Simulation summary

| Crystal | Space group | System | Theory | Remark | Result |
|---|---|---|---|---|---|
| amorphous oxide of Ga and Zn in the atomic ratio 1:2 | - | O atom (bonded to 4 Zn; 2.94 Å from the defect) at an O vacancy (charge 0; the missing O was bonded to 1 Ga and 3 Zn; nearest metals Ga at 1.4 Å, Zn at 2.0 Å, Zn at 2.4 Å, Zn at 2.5 Å and Ga at 3.4 Å) | r2SCAN | not checked against measurements; a learned potential made the glass; includes a lasting rearrangement of the glass; with the core hole its sign may differ | initial-state O 1s binding-energy shift (relative to its element's mean in the defect-free film) -0.32 eV; initial-state O 1s binding-energy shift (relative to the same atom without the defect) -0.09 eV |
| clean InP(110) surface | - | Si atom (in Cl2HSi; bonded to H and 2 Cl, and to P of the surface) of reacted SiHCl3 (split into Cl2HSi (on P) and Cl (on In)), coverage 0.68 per nm² | r²SCAN+rVV10 | other products may be lower | bond length Si-H 1.47 Å; shortest bond length Si-Cl 2.07 Å; longest bond length Si-Cl 2.08 Å; bond length Si-P (to the surface) 2.20 Å; height above the adsorbate-free surface's top heavy atom 1.4 Å |
| gaseous BMe(OMe) | - | name: methoxo(methyl)boron | binary-encounter-Bethe (BEB) theory on G0W0 levels//ωB97X-D3(BJ) | this method missed its lab check | peak total electron-impact ionization cross section 9.92 Å² |
| 4H-silicon carbide | - | Mg_Si-Be_Si associate, 4H polytype, charge -2, on the Si site with 4 C at 1.88 to 1.89 Å, atom: Be with 4 C at 1.77 to 2.11 Å, part of the defect | PBEsol ΔSCF on r²SCAN geometries | such values missed their lab check, which had only other elements; the ground state's spin is unsure; less sure, as charge may have moved towards the hole | core-level Be 1s binding-energy shift (relative to Be on Si's site at charge -2) 0.17 eV |
| amorphous In-Zn oxide (In:Zn = 1:5) | - | 12 In atoms, defect-free, quenched sample 3 | r2SCAN | not checked against measurements; a learned potential made the glass | mean initial-state In 1s binding-energy shift (of the 6 bonded to 5 O, relative to the mean of all) 0.27 eV; mean initial-state In 1s binding-energy shift (of the 6 bonded to 6 O, relative to the mean of all) -0.27 eV |
| beta-silicon nitride | - | Ti_Si-C_Si associate, net spin 0 μB at charge -2 and 1 μB at charge -3, in a metastable form at charge -3 | HISS | the spin is unsure | mass-weighted displacement ΔQ between the charge states (-2/-3) 1.31 amu^½ Å; largest displacement of an atom between the charge states (-2/-3) 0.17 Å |
| a-InGaZnO (In:Ga:Zn = 1:1:4) | - | O atom (bonded to 2 Ga and 2 Zn; to 2 Ga and 1 Zn without the defect; 3.07 Å from the defect) at an O vacancy with one H 4.2 Å away (charge -1; as H on metal; the missing O was bonded to 1 In and 3 Zn; the metals nearest to the vacant site are Ga at 1.5 Å, In at 1.8 Å, Zn at 2.5 Å, Zn at 2.6 Å and Zn at 3.3 Å) | r2SCAN | such values missed their lab check; a learned potential made the glass; metals trap two of the electrons, and in HSE06 such forms are almost never as stable as charge +1 | quadrupole coupling C_Q of ¹⁷O -2.97 MHz; field-gradient asymmetry η 0.34 |
| reaction SiH3Cl* → SiH2Cl* + H* on Si-terminated tetragonal MoSi2(112) precovered with 3.6 (Cp) per nm² | - | 1.65 nm² cell | RPBE//rev-vdW-DF2 | the layer rearranges into a higher form than its reference, and a lower one may exist; the search may have missed a lower arrangement of the layer; the reactant is unbound in this method, so this means little | activation barrier from the adsorbed reactant 1.38 eV |
| formation of acac_ads and H_ads from Hacac_ads on the Ir(100) slab | - | Hacac: acetylacetone (enol), acac: acetylacetonate | harmonic transition-state theory on optB88-vdW//rev-vdW-DF2 | the same calculation in rev-vdW-DF2 missed its lab check on barriers | log10 of the forward rate constant in s⁻¹ (200 °C) 5.6; log10 of the forward rate constant in s⁻¹ (300 °C) 7.0; log10 of the forward rate constant in s⁻¹ (400 °C) 8.0; log10 of the backward rate constant in s⁻¹ (300 °C, per site at unit coverages) 4.5; log10 of the reaction probability per collision from the gas (300 °C) 0.0 |
| clean Rh(111) | - | ordered monolayer of the carboxylic acid C12H24O3 (R-COOH → RCOO* + ½ H2, R = 11-hydroxyundecyl), 4.02 molecules per nm², 1 per cell | rev-vdW-DF2 | this kind of calculation missed its lab check; such changes were mostly too negative | change in work function on coating -1.93 eV |
| Pca2_1 ZrO2 (001) slab in vacuum (6 cation layers) | - | polar axis c, 1×2 cell, with 2 × (OH⁻ added on the positive face and H⁺ added on the negative face), doped with 2 Sc for Zr and 1 O vacancy per 53 Å² cell, dopants in the outermost cation layer at the polarization's negative face | r²SCAN on r²SCAN+rVV10 geometries | not checked against measurements | solution energy (taking up bixbyite Sc2O3 and giving off monoclinic ZrO2) -0.150 eV per Sc |
| Si0.5Ge0.5(100)-(2×1), with one H on each dimer atom | - | etch step (*Ge)(*Si)(*SiH)GeH + HCl(g) → (*Ge)(*SiH)GeHCl + *SiH (HCl breaking the Ge-Si back bond), at the Ge that starts bonded to H at 1.54, Si at 2.40, Si at 2.46 and Ge at 2.44 Å, whose 2.40 Å bond breaks, 1.22 nm² cell | r²SCAN+rVV10 | one random arrangement of the alloy | zero-point correction to the adsorption energy before reaction 0.03 eV; zero-point correction to the reaction energy (from the separated reactants to the product) 0.06 eV |
| reaction AlH(CH3)2I* → AlH(CH3)I* + CH3* on Al/Cu-terminated θ-CuAl2(101) | - | - | harmonic transition-state theory on RPBE//rev-vdW-DF2 | a bond is so stretched that an adsorbate may be little more than its pieces; the surface itself rearranges; the barrier may be far too high, as the path may not begin at the reactant's lowest pose | log10 of the forward rate constant in s⁻¹ (200 °C) 2.0; log10 of the forward rate constant in s⁻¹ (300 °C) 3.7; log10 of the forward rate constant in s⁻¹ (400 °C) 5.0 |
| alpha-quartz silica | P3221 | F_O-C_Si associate, net spin 0 μB at charge +1 and 1 μB at charge 0, in a metastable form at charge +1 | DD-r²SCAN | it has rearranged away from the named sites; such barriers missed their lab check, and real ones can be far lower | classical capture barrier from the configuration-coordinate curves (hole capture at charge 0) 1.82 eV; Marcus capture barrier (hole capture at charge 0) 1.67 eV |
| fluorinated ZnO(10-10) (wurtzite) with F at 11.9 per nm² | - | surface Zn atom (bonded to 2 F and O, and to N of the adsorbate; 0.2 Å below the adsorbate-free surface's top heavy atom) beside intact adsorbed aniline, coverage 0.75 per nm² | HSE06 ΔSCF on r²SCAN+rVV10 geometries | its lab check passed, but had no case like this; the surface is metastable, as it has a lower form; a bond of the surface opens | core-level Zn 2p3/2 binding-energy shift (relative to the substrate's own line) 0.76 eV |
| amorphous oxide of In and Zn in the atomic ratio 5:1 | - | In atom (with a share of the trapped electrons; neighbours O at 2.14, 2.16, 2.17 and 2.18 Å; nearest metal In at 3.05 Å; 5.47 Å from the defect) at interstitial H (charge -1; as a hydroxyl; nearest metals In at 2.6 Å, In at 2.7 Å, In at 2.7 Å, In at 3.0 Å and In at 3.1 Å) | HSE06 ΔSCF on r²SCAN geometries | not checked against measurements; a learned potential made the glass; it may ionize in a larger cell; metals trap two of the electrons, and in HSE06 such forms are almost never as stable as charge +1; includes a lasting rearrangement of the glass; without the cell's charged background, about 0.2 eV higher per unit of positive charge | core-level In 3d binding-energy shift (relative to its element's mean in the defect-free film) -0.54 eV |
| Zn4SeS3 | P-43m | P on Se's site, an ordered alloy | DD-RSH-CAM | a charge may not be stable; this method missed its lab check | transition level above valence band (+3/+1) 0.29 eV; transition level below conduction band (+3/+1) 3.42 eV |
| surface-bound Al(C2H5)2Cl on aluminum-terminated RuAl(100) | - | - | detailed balance with unit sticking on optB88-vdW//rev-vdW-DF2 | the same calculation in rev-vdW-DF2 missed its lab check on binding energies | log10 of the desorption rate constant in s⁻¹ (200 °C) -1.9; log10 of the desorption rate constant in s⁻¹ (300 °C) 1.6 |
| ZnInGaO4 (indium gallium zinc oxide) | R3m | Cd_Ga | HSE06 | the carriers may be the host's own; a charge may not be stable; a further charge may be stable; not checked against measurements | highest stable charge 1 e |
| MgO:Cd (rock salt, 1 Cd_Mg in 16 f.u.) | - | stress-free, space group Im-3m, pseudocubic axes a ≤ b ≤ c, single domain at 0 K and fixed strain | PBEsol | the same calculation in r2SCAN+rVV10 missed its lab check; r2SCAN+rVV10 misses the rise in permittivity seen in real (Be,Mg)O films | mean static permittivity 11.2; static permittivity along a 11.2; static permittivity along b 11.2; static permittivity along c 11.2 |
| bare β-Ga2O3 (010) surface | - | C atom (in C2H5; bonded to 3 H and C) of reacted GaEt3 (split into C4H10Ga (on O) and C2H5 (on Ga)), coverage 0.73 per nm² | HSE06 ΔSCF on r²SCAN+rVV10 geometries | its lab check passed, but had no case like this; the surface is metastable, as it has a lower form; other products may be lower | core-level C 1s binding energy (from the vacuum level of the adsorbate-free surface, calibrated to one measured line) 290.53 eV |
| amorphous oxide of In and Zn in the atomic ratio 1:1 | - | O atom (bonded to 2 In and 1 Zn; to 3 In and 1 Zn without the defect; 2.40 Å from the defect) at interstitial H (charge -1; as a hydroxyl; nearest metals In at 2.6 Å, In at 2.7 Å, In at 3.2 Å, In at 3.2 Å and In at 3.4 Å) | r2SCAN | such values missed their lab check; a learned potential made the glass; it may ionize in a larger cell; metals trap two of the electrons, and in HSE06 such forms are almost never as stable as charge +1 | quadrupole coupling C_Q of ¹⁷O 3.31 MHz; field-gradient asymmetry η 0.66 |
| hydroxylated m-ZrO2(-111) at a bridging OH coverage of 4.5 nm⁻² | - | N atom (in C16H41HfN4; bonded to 2 C and Hf; N-C 1.46 to 1.47 Å, N-Hf 2.03 Å) of reacted Hf(NEt2)4 (turned into C16H41HfN4 (with H from the slab, on O)), coverage 0.56 per nm² | r²SCAN ΔSCF on r²SCAN+rVV10 geometries | not checked against measurements; other products may be lower | core-level N 1s binding-energy shift (relative to N bonded to 2 C and Hf in gaseous Hf(NEt2)4) -0.26 eV; initial-state part of the N 1s shift (relative to N bonded to 2 C and Hf in gaseous Hf(NEt2)4) 0.53 eV; final-state (screening) part of the N 1s shift (relative to N bonded to 2 C and Hf in gaseous Hf(NEt2)4) -0.79 eV |
| H-terminated Ge(111) (one H per top Ge atom) with 0.8 HF per nm² adsorbed | - | removal of one surface atom as GeF(g), 1.25 nm² cell | r²SCAN+rVV10 | not checked against measurements; a rebuilt layer, which a real surface needn't reach; an upper bound | removal energy (at the easiest site found, with any ligands taken from the surface) 5.14 eV |